Computed values

thorium germanate (ThGeO4) (I4_1/amd) | r²SCAN | bulk modulus 168 GPa [observed: bulk modulus = 186 GPa (zircon)]
gallium vanadate (GaVO4) (I-43d) | r²SCAN | bulk modulus 46 GPa
BaBi2O6 (P-31m) | r²SCAN | volume 17.5 Å³/atom
RaCu2O4 (P4/mnc) | r2SCAN+U | density 5.92 g/cm³ | energy above competing phases 17 meV/atom
hexagonal cadmium hydroxide | r2SCAN+D4 | formation energy -1.18 eV/atom [observed: formation enthalpy = -560.7 kJ/mol (hexagonal, 298 K)]
wurtzite-stannite copper cadmium germanium sulfide (Pmn2_1) | r²SCAN | calculated band gap 0.79 eV [observed: band gap = 2.0 eV (wurtz-stannite, 300 K, average or recommended value)]
Li1 Mg3 O16 Si1 Ti7 (P1) | HSE | magnetic moment 0.00 μB/atom
RbBaZnIO6 (F-43m) | r²SCAN | formation energy -1.49 eV/atom
dicalcium ruthenate (Ca2RuO4) (Pbam) | r²SCAN | density 4.72 g/cm³ | cohesive energy 5.53 eV/atom
aluminum selenide (Al2Se3) (Imm2) | HSE06 with spin-orbit coupling where it matters, averaged at 300 K, over all directions | mean hole mass in HSE06 0.90 mₑ
Sr15Ti16SnO48 (Cm) | HSE | formation energy -3.21 eV/atom
Fe1 Ge1 Ir1 Os1 (F-43m) | r²SCAN | volume 13.7 Å³/atom
zinc sulphate (ZnSO4) (Cmcm) | HSE06 with spin-orbit coupling where it matters, at 300 K | density-of-states mass of the electrons in HSE06 0.45 mₑ
I9 In4 K3 Na2 (I4/mmm), H at an interstitial site | the study of a defect (r2SCAN+rVV10, against HSE06's band edges) | defect's formation energy in mid-gap, under the growth that favours it 1.44 eV
Li3 Sn1 (Fm-3m), (331) surface plane | r²SCAN (remark: perhaps lowered by a distortion) | surface energy 0.66 J/m2
Be1 H1 N2 O1 Re1 (R3m) | r2SCAN+rVV10 | shear modulus 107 GPa | Young's modulus 279 GPa
Ac1 Al2 (P6/mmm), (11-22) surface plane | r²SCAN | surface energy 1.07 J/m2
La1 Mg1 Pd1 (P-62m) | r²SCAN | volume 24.0 Å³/atom
O1 Si3 Sn6 Zr18 (Amm2), spin polarisation off | r²SCAN | volume 21.4 Å³/atom
inverse spinel magnesium gallate (P4_122), (001) surface plane | r²SCAN | surface energy 1.38 J/m2
SrRhAs (P213) | r²SCAN | bulk modulus 83 GPa
CaBe2As2 (P-3m1) | r²SCAN | volume 17.6 Å³/atom
As2 O9 Zr2 (Cmce), start: r²SCAN, carriers: electrons | G0W0 from r2SCAN, with spin-orbit coupling where it matters, averaged at 300 K, over all directions | mean electron mass by G0W0 1.69 mₑ
Al3 W1 (C2/m), (001) surface plane | PET-MAD, on structures that it relaxed and DFT didn't (remark: on (001), next to Al) | barrier to splitting adsorbed CO by a learned potential, which relaxed the structures 0.66 eV | transition-state energy for splitting CO by a learned potential, which relaxed the structures -0.02 eV | energy of CO's fragments side by side by a learned potential, which relaxed the structures -2.89 eV